DFT results

| crystal | case | functional | remark | (+2/+1) charge transition level above the Si VBM [eV] | energy from the +2/+1 defect level up to the conduction band minimum of silicon [eV] | E(+2/+1) − EV, with EV of amorphous SiO2 [eV] | E_CBM(a-SiO2) − ε(+2/+1) [eV] |
|---|---|---|---|---|---|---|---|
| Si vacancy near the interface of SiO2 on Si(001) under 1.5% biaxial tension | d = 7.6 Å into Si from interface 1, 4 bonded Si neighbours | HSE06 | one site in one model; one charge is only metastable; this method missed its lab check | -0.35 | 1.22 | 3.15 | 4.32 |